{"formula": "CrRh2Se4", "sg": "C2/m", "case": "(001) surface, ending in half a plane of Se over half a plane of Cr, half a plane of Se and Rh", "xc": "r²SCAN", "sphere-integrated magnetic moment of the topmost chromium atoms [μ_B]": 3.15}
{"formula": "FeAg2GeSe4 (010) surface", "sg": "Pmn21, No. 31", "case": "Ag2Se2 termination above FeGeSe", "xc": "r²SCAN", "sphere-integrated magnetic moment of the topmost iron atoms [μ_B]": 3.32}
{"formula": "Heusler FeCo2Ge (100) surface", "case": "a half layer of FeGe termination above 2 Co", "xc": "r²SCAN", "sphere-integrated magnetic moment of the topmost iron atoms [μ_B]": 3.13, "sphere-integrated magnetic moment of the topmost cobalt atoms [μ_B]": 1.55}
{"formula": "Ca3Cu2O5", "sg": "Immm", "case": "(001) surface, ending in O over Ca", "xc": "r²SCAN", "sphere-integrated magnetic moment of the topmost copper atoms [μ_B]": 0.46}
{"formula": "Cr2EuAs2 (001) surface", "sg": "I4/mmm, No. 139", "case": "a half layer of Eu termination above As", "xc": "r²SCAN", "sphere-integrated magnetic moment of the topmost europium atoms [μ_B]": 6.81, "sphere-integrated magnetic moment of the topmost chromium atoms [μ_B]": 3.13}
{"formula": "Ni3Co (001) surface", "sg": "Pmmm, No. 47", "case": "a half layer of Ni termination above Ni and Co", "xc": "r²SCAN", "sphere-integrated magnetic moment of the topmost nickel atoms [μ_B]": 0.85, "sphere-integrated magnetic moment of the topmost cobalt atoms [μ_B]": 2.02}
{"formula": "MgFeCrO4", "sg": "Imma", "case": "(110) surface, ending in half a plane of Mg over 2 O", "xc": "r²SCAN+U", "sphere-integrated magnetic moment of the topmost iron atoms [μ_B]": 3.83, "sphere-integrated magnetic moment of the topmost chromium atoms [μ_B]": 2.35}
{"formula": "RuBiSbO6 (10-12) surface", "sg": "P-31c, No. 163", "case": "2 O termination above 2 O and RuSb", "xc": "r²SCAN", "sphere-integrated magnetic moment of the topmost ruthenium atoms [μ_B]": 0.40}
{"formula": "Cs3CoBr5", "sg": "I4/mcm", "case": "(100) surface, ending in Cs over 2 Br", "xc": "r²SCAN+U+rVV10", "sphere-integrated magnetic moment of the topmost cobalt atoms [μ_B]": 2.59}
{"formula": "NiIr2Si (101) surface", "sg": "I4/mcm, No. 140", "case": "Ir termination above NiSi", "xc": "r²SCAN", "sphere-integrated magnetic moment of the topmost nickel atoms [μ_B]": 0.26}
{"formula": "IrLa6O12 (0001) surface", "sg": "R-3, No. 148", "case": "3 O termination above 3 O and 3 La", "xc": "r²SCAN", "sphere-integrated magnetic moment of the topmost iridium atoms [μ_B]": 1.13}
{"formula": "Mo2MgO4 (100) surface", "sg": "Fd-3m, No. 227", "case": "a half layer of Mo2O4 termination above Mg", "xc": "r²SCAN+U", "sphere-integrated magnetic moment of the topmost molybdenum atoms [μ_B]": 0.66}
{"formula": "Ti2Na2Sb2O (001) surface", "sg": "I4/mmm, No. 139", "case": "Na termination above Sb", "xc": "r²SCAN", "sphere-integrated magnetic moment of the topmost titanium atoms [μ_B]": 0.53}
{"formula": "CuEuTeF (101) surface", "sg": "P4/nmm, No. 129", "case": "Te termination above CuF", "xc": "r²SCAN", "sphere-integrated magnetic moment of the topmost europium atoms [μ_B]": 6.78}
{"formula": "dolerophanite (copper oxysulfate)", "case": "(10-1)-oriented surface, O termination above O and Cu", "xc": "r²SCAN", "sphere-integrated magnetic moment of the topmost copper atoms [μ_B]": 0.62}
{"formula": "Ni8Fe (100) surface", "sg": "I4/mmm, No. 139", "case": "3 Ni termination above FeNi2", "xc": "r²SCAN", "sphere-integrated magnetic moment of the topmost nickel atoms [μ_B]": 0.95, "sphere-integrated magnetic moment of the topmost iron atoms [μ_B]": 3.10}